Calculated properties

PBr₃ (Pnma, #62) / r2SCAN+rVV10 shifted to the HSE06 gap / na(589 nm) 1.92 / real part of the refractive index for E ∥ b at 589 nm 2.16 / refractive index nc at 589 nm 2.15
Cu₅MgO₈ (F4̄3m, #216) / DFT-r2SCAN / hydrostatic pressure coefficient of the energy gap -0.7 meV/GPa / calculated band gap volume deformation potential 0.13 eV / calculated direct-gap volume deformation potential aV 0.04 eV / volume dependence of the magnetic moment, ∂ln m/∂ln V 0.11 / bulk modulus B 178 GPa